(101)-oriented tetragonal LaScGe surface (No. 139), outermost layer La, subsurface Sc by r2SCAN → E_vac − E_F 2.9 eV
(100)-oriented tetragonal Ca2TiO4 surface (No. 139), outermost layer Ca2TiO4, subsurface Ca2TiO4, from the bulk band edges by r2SCAN → CBM depth below vacuum 2.7 eV
(10-11)-oriented hexagonal Ca10V3O12(PO4)3F2 surface (No. 174), outermost layer O, subsurface half a layer of Ca, O, O and CaOP, from the bulk band edges by r2SCAN → CBM depth below vacuum 2.4 eV
monoclinic Fe2(SeO4)3 (iron(III) selenate) (No. 14), (001) slab, outermost layer O, subsurface O and 2 O by r²SCAN+U → height of occupied surface states above the valence-band maximum (VBM) 0.42 eV, half the trace of the surface stress tensor (tensile positive) 0.7 N/m